First-principles data

## NbRu2Ti in Fm-3m, #225
r2SCAN-L results
density of states within about 0.2 eV of the Fermi level: 1.065 states/eV per atom
mean Fermi velocity: 2.978 10⁵ m/s

## Au2SnSb2 in R-3m
GGA-PBEsol results
calculated band gap: 0.0 eV